DFT results

Calculations on the (010) surface of SrZn2InGa (space group Imm2) (8.7 Å film) with DFT-r2SCAN yield a specific surface energy of 0.88 J/m^2.
Calculations on a (1 1 0)-oriented surface of Ti₅Mo intermetallic (space group P1̄) (7.9 Å thick film) with DFT-r2SCAN yield a specific surface energy of 2.39 J/m^2.
With DFT-PBEsol, we obtain for an In₃Al₂N₂P₃(0 1 0) slab (space group Imm2) (5.8 Å thick film) a specific surface energy of 1.05 J/m^2.
Calculations on a (0 1 0)-oriented surface of Sc₆Cu₅Zn intermetallic (space group Cmmm) (20.5 Å thick film) with SG4 (remark: doubtful: it includes the strain energy of another functional's geometry) yield a specific surface energy of 1.46 J/m^2.
With DFT-HSE06, we obtain for a (112̄0)-oriented surface of palladium platinum germanide PdPtGe (space group P3m1) (6.1 Å thick film) (remark: doubtful: it includes the strain energy of another functional's geometry) a specific surface energy of 1.41 J/m^2.
With DFT-PBEsol, we obtain for the (001) surface of alpha-CsReO4 (space group I41/amd) (14.7 Å film) a specific surface energy of 0.12 J/m^2.
With SevenNet-0 (machine-learned potential), we obtain for a (1 1 0)-oriented surface of Ru₂AuAl₃ intermetallic (space group P4/mmm) (6.5 Å thick film) a specific surface energy of 1.47 J/m^2.
With MACE-MPA-0+D3(BJ) (machine-learned potential), we obtain for the (100) surface of CdHg2SeO6 (space group P-1) (11.9 Å film) a specific surface energy of 0.77 J/m^2.
With DFT-r2SCAN, we obtain for a (101̄0)-oriented surface of barium cobalt oxide BaCoO₂ (space group P3₁21) (11.5 Å thick film) (remark: doubtful: the cell isn't fully relaxed) a specific surface energy of 0.75 J/m^2.
With DFT-r2SCAN, we obtain for a Sc₂AsTe(112̄0) slab (space group R3̄m) (13.8 Å thick film) a specific surface energy of 1.09 J/m^2.
With mBEEF, we obtain for a (0 0 1)-oriented surface of francium cadmium iodide FrCdI₃ (space group C2/m) (12.2 Å thick film) (remark: doubtful: it includes the strain energy of another functional's geometry) a specific surface energy of 0.07 J/m^2.
Calculations on a (1 0 0)-oriented surface of cesium platinum hydride Cs₂PtH₄ (space group P4₂/mnm) (6.1 Å thick film) with HSE12s (remark: doubtful: it includes the strain energy of another functional's geometry) yield a specific surface energy of 0.16 J/m^2.
With DFT-PBEsol, we obtain for a (1 1 0)-oriented surface of MnFe₃PtPd intermetallic (space group Pmm2) (6.4 Å thick film) a specific surface energy of 2.48 J/m^2.
With vdW-DF2, we obtain for a (1 1 0)-oriented surface of MgScZrIr intermetallic (space group F4̄3m) (14.1 Å thick film) (remark: doubtful: it includes the strain energy of another functional's geometry) a specific surface energy of 0.68 J/m^2.
Calculations on an ordered In₀.₅Al₁.₅NP(112̄0) slab (space group P3m1) (8.8 Å thick film) with SOGGA (remark: doubtful: it includes the strain energy of another functional's geometry) yield a specific surface energy of 0.17 J/m^2.
Calculations on a (101̄0)-oriented surface of LaAg₂Sn intermetallic (space group P6₃/mmc) (12.4 Å thick film) with SOGGA (remark: doubtful: it includes the strain energy of another functional's geometry) yield a specific surface energy of 1.18 J/m^2.